We ran PBEsol+DMFT on thortveitite-type cobalt pyrophosphate and found that its highest long-lived on-site d-electron moment in the paramagnetic (PM) phase is 2.915 μB and its largest instantaneous d-shell magnetic moment is 2.930 μB. When SbAsSe4 [Cm] is calculated with PET-MAD-S 1.6+D3(BJ) (machine-learned potential), the E_form is -0.15 eV/atom. When the (100) surface of HgS3Zn2 [Imm2] (7.8-Å-thick slab) is calculated with Stillinger-Weber (force field), the surface energy is 0.98 J/m^2. We ran MACE-MPA-0 (machine-learned potential) on Te substituting for As in Cs2GeAs2 [Ibam] (1 in 12) and found that its substitution energy is -0.68 eV.